DFT results

| Crystal | System | Method | Remark | Result |
|---|---|---|---|---|
| (0001) face of ruthenium with 25% of its hcp hollows filled by oxygen in a 2×2 superstructure | C atom (bonded to 2 H, C and Si) of intact adsorbed Si(nPr)Cl3, θ = 0.99 nm⁻² | r2SCAN ΔSCF on r2SCAN+rVV10 geometries | its lab check passed, but had no case like this; at best metastable, as a reacted form is lower | C 1s XPS peak position on a Fermi-referenced binding-energy scale calibrated with one measured line 284.47 eV |
| amorphous In-Ga-Zn oxide (In:Ga:Zn = 1:2:1) | Ga atom (bonded to 5 O; 3.86 Å from the defect) at an O vacancy holding two H (charge 0; as two H on metals; the missing O was bonded to 1 In, 2 Ga and 1 Zn; nearest metals Zn at 1.9 Å, Ga at 2.0 Å, In at 2.2 Å, Ga at 3.0 Å and Ga at 3.2 Å) | DFT (r2SCAN) | not checked against measurements; a learned potential made the glass; includes a lasting rearrangement of the glass; with the core hole its sign may differ | Ga 1s BE shift (initial state only) vs. mean Ga BE of the defect-free film 0.27 eV; initial-state Ga 1s core-level binding energy shift relative to the same atom in the defect-free structure -0.04 eV |
| amorphous phase of GeO2 | reaction Ge-O + H2 → Ge-H + H-O of one molecule with one Ge-O bond, one 1.77 Å bond screened for low saddle-point and product energies, nearest neighbours 4 O for the attacked Ge and 2 Ge for the leaving O, whose bond angle is 114° | r2SCAN+rVV10 | barely checked against measurements; a learned potential made the glass; probably about 0.2 eV too low, to judge by coupled cluster on molecules; reducing the cations instead may be far more favourable | TS energy (relative to the isolated molecule and bare glass) 1.33 eV; barrier to reaction from the molecule's energetically most favourable state beside the bond 1.15 eV |
| wet-etch step in which HCl in water breaks the V-O bond of the V2O5 cluster model VO(OH)2-OVO(OH)2 | pathway with the new ligand coordinating to the metal first, 3 additional explicit waters, preformed etchant complex at 1 mol/L | ωB97M-V/SMD//B3LYP-D4 | this method missed its lab check; the metal has fewer neighbors than in many solids, so may react far more easily than its film; the metal may hold too few waters; ωB97M-V's barriers on metals are below measured ones; forms with a further bridge, which can be much lower, were left out | gas-phase electronic energy component of the Gibbs free energy of activation at 25 °C -68.0 kJ mol⁻¹; continuum solvation contribution to the Gibbs energy of activation at 25 °C 76.8 kJ mol⁻¹; ΔZPE term of the free-energy barrier ΔG‡ at 25 °C -4.6 kJ mol⁻¹; ΔH‡_thermal (25 °C, excl. ZPE) 4.0 kJ mol⁻¹; ΔG‡ − ΔH‡ at 25 °C (entropic term, −TΔS‡) 46.4 kJ mol⁻¹ |
| single molybdenum adatom on Ta(110) whose surface layer is a quarter In | - | DFT (PBEsol) | not checked against measurements; the added element's arrangement is assumed | lowest-barrier direction's hop activation energy 1.655 eV; exchange-mechanism migration barrier of the adatom at the surface 0.931 eV |
| gas-phase dissociation TiCpMe⁺ → TiMe⁺ + Cp | - | ωB97M-V//ωB97X-D3(BJ) | not checked against measurements; unsure, as CCSD(T) disagrees | D(0 K) 4.38 eV |
| elementary step HCOOH* + F* → HCOO* + HF* on Mo(321) | - | harmonic transition-state theory on r2SCAN+rVV10//rev-vdW-DF2 | the same calculation in rev-vdW-DF2 missed its lab check on barriers | log10 of the forward rate constant in s⁻¹ at 200 °C, per site at unit coverages 4.4; log10 of the forward rate constant in s⁻¹ at 300 °C, per site at unit coverages 5.8; log10 of the forward rate constant in s⁻¹ at 400 °C, per site at unit coverages 6.8; log10 kb (s⁻¹ per site, unit coverages) at 300 °C 12.0 |
| a Si dangling bond (backed by two Ge and one Si) near the interface of HfO2/SiO2 on Si0.75Ge0.25(001) strained to Si | 0.6 Å into the Si0.75Ge0.25 from interface 4, the lower (001) face of Si0.75Ge0.25 against SiO2, total charge 0, reaction: Si-H + NH3 → Si-NH2 + H2 | DFT (r2SCAN) | one path at one site in one model; the bonds that change differ from those named; an end point may not be fully relaxed; more than one step, with one saddle converged; the path dips below its end; only H's modes are counted, with one too many at the saddle; not checked against measurements | ZPE correction to the forward barrier (H) -0.050 eV; zero-point energy correction to the forward activation energy, with deuterium -0.036 eV; ZPE correction to the reverse activation energy (H) 0.095 eV; change in reverse barrier height due to zero-point energy, D case 0.067 eV; ZPE(final state) − ZPE(initial state), H isotope -0.145 eV; difference in zero-point energy between products and reactants, with deuterium -0.103 eV |
| adsorbate-free (111) surface of CoSi2 with Si/Co/Si as its top three atomic layers | F atom (bonded to Ti; F-Ti 1.77 Å) of intact adsorbed TiF4, θ = 0.91 nm⁻² | r2SCAN on r2SCAN+rVV10 geometries | - | initial-state Bader charge of F (no core hole) -0.63 e; F Bader charge (core-hole state, incl. hole charge) 0.02 e; number of electrons gained by the adsorbate on core-hole formation from Bader analysis, which overestimates the charge transfer 0.62 |
| the gas-phase dissociation WCp⁺ → W + Cp⁺ | - | ωB97M-V//ωB97X-D3(BJ) | not checked against measurements; a ground state's spin is unsure; the ion may have a lower form | D(0 K) 5.50 eV |
| non-crystalline SiO2 with 4.1 surface OH groups per square nanometer | reaction Ru(tmm)(CO)3 → Ru(tmm)(CO)2* + CO (Ru(tmm)(CO)3 = tricarbonyl(trimethylenemethane)ruthenium) at a full inhibitor layer of methanesulfonic acid (bound by MeSO3H + OH* → CH3SO3* + H2O; 3.4 per nm²), surface cell area 1.45 nm², p = 10 Pa | transition-state theory on HSE06-D3(BJ)//r2SCAN+rVV10 | not checked against measurements; from a constrained structure, not a true saddle; one patch of a glass that a learned potential made; the constraint may raise the top; the slab has a lower form; with estimated vibrations | base-10 logarithm of the per-site net rate in s⁻¹ at 150 °C, assuming no competing reactions -33.8; base-10 logarithm of the per-site net rate in s⁻¹ at 250 °C, assuming no competing reactions -27.7; base-10 logarithm of the per-site net rate in s⁻¹ at 350 °C, assuming no competing reactions -23.5 |
| oxygen vacancy with 2 incorporated fluorine atoms near the interface of amorphous Al2O3 on amorphous InGaZn4O7 | depth in a-InGaZn4O7 = 0.2 Å, relative to interface 2 | DFT (r2SCAN) | one site in one model; a lower structure may be missing; not checked against measurements | energy released on binding 2 free F atoms, for EF = E_VBM of amorphous InGaZn4O7 7.57 eV; total energy gain from adding 2 free F atoms, with the Fermi level in the middle of the gap of amorphous InGaZn4O7 8.89 eV; energy required to remove 2 F as free atoms, with EF at the CBM of amorphous InGaZn4O7 10.21 eV |